crystal	space group	case	functional	remark	result
seventh transition state in the aqueous cleavage of the Si-N bond of SiF2-NH in the ring SiF2NH(SiH2NH)3 (a cluster model of silicon nitride) by water (helped by H3PO4)	-	3 further explicit waters, etchant at 1 mol/L, associative path; at this point: Si-O breaks	B3LYP-D4/C-PCM	-	Si–N distance to the leaving group 1.850 angstrom; modulus of the imaginary frequency ω_i 41 cm⁻¹
reaction cyclo[C(CH)CCHCHCH]* → cyclo[C(CH)CCCHCH]* + H* on Al-terminated Ni2Al3(10-11)	-	-	harmonic transition-state theory on RPBE//rev-vdW-DF2	-	lg(k_fwd/s⁻¹) at 200 °C 0.1; lg(k_fwd/s⁻¹) at 300 °C 2.3; lg(k_fwd/s⁻¹) at 400 °C 3.9; log10 of the reverse rate constant in s⁻¹ at 300 °C, per site at unit coverages 2.5
beta-gallium oxide	C2/m	Mo substituting for Ga, Ga site surrounded by 6 O atoms averaging 2.00 Å away, m_tot(q = +2) = 1 μB, m_tot(q = +1) = 2 μB	HISS	the carrier changes its orbital on the way; such barriers missed their lab check, and real ones can be far lower	non-radiative electron-capture barrier by Marcus theory, starting from charge state +2 0.80 eV
transition state for the gas-phase protolysis reaction Ti(CH3)Cl3 + H2O2 → Ti(OOH)Cl3 + CH4	-	via the spin-singlet route	ωB97X-D3(BJ)	-	H-C distance (forming bond) 1.47 angstrom; Mayer bond order of the forming H-C bond 0.33
surface reaction NH3(ads) → NH2(ads) + H(ads) on Cp-covered Mo(321) (2.4 Cp nm⁻²)	-	surface cell area 1.67 nm²	rev-vdW-DF2	this method missed its lab check on clean surfaces' barriers; the layer has a lower arrangement that the search missed; the clean surface's cell may differ in width	TS energy shift, covered minus clean surface, gas-referenced 0.54 eV
abstraction reaction PtCl2(CO)2 + GeH3 → PtCl(CO)2 + GeH3Cl in the gas phase	-	-	transition-state theory with Eckart tunneling on CCSD(T)//ωB97X-D3(BJ)	not checked against measurements; overstated, as the saddle lies below the reactants; strong spin-orbit coupling is left out; its basis overbinds saddles with such heavy atoms, so the barrier is probably too low	log10 k_HPL at 100 °C (k in cm³/molecule/s) -10.6; log10 k_HPL at 200 °C (k in cm³/molecule/s) -11.2; log10 k_HPL at 300 °C (k in cm³/molecule/s) -11.6; log10 k_HPL at 400 °C (k in cm³/molecule/s) -11.8
α-SiO2 (cristobalite) (101) functionalized with 4.9 NH2 groups per nm²	-	etch step (*O)3Si(NH2) + H2O(g) → (*O)2Si(NH2)(OH) + *OH (H2O breaking the Si-O back bond), 1.63 nm² surface cell	HSE06-D3(BJ)//r2SCAN+rVV10	the surface is metastable, as it has a lower form	calculated E_g of the thin slab before reaction, surface states included 6.06 eV; highest occupied level of the slab relative to the vacuum level before reaction -6.70 eV; E_LUMO − E_vac of the slab before reaction -0.63 eV; calculated thin-slab bandgap (transition state, surface states included) 5.51 eV; calculated energy gap E_g of the thin slab with its surface states after reaction, before product desorption 6.01 eV
pre-reactive complex for gas-phase ligand exchange between InF3 and Ga(CH3)3 to form In(CH3)F2 and Ga(CH3)2F	-	spin singlet	ωB97X-D3(BJ)	-	r_In–F (bond cleaved in the reaction) 1.95 angstrom; MBO of the In–F bond that breaks in the reaction 0.82; r_Ga–C (bond cleaved in the reaction) 2.02 angstrom; MBO of the Ga–C bond that breaks in the reaction 0.85; In–C separation for the bond created by the reaction 2.47 angstrom; indium-carbon bond order from Mayer analysis for the bond that the reaction forms 0.40